Simulation summary

crystal; space group; theory; bulk elastic modulus [GPa]
tetragonal CoNiCuAl3; No. 99; DFT (PBEsol); 163
rhombohedral Li2HfCl6; No. 148; rVV10; 20